Calculations on a sheet of SnAsSe3 (P63mc) (2 layers) with LDA yield a calculated electronic band gap of 0.00 eV.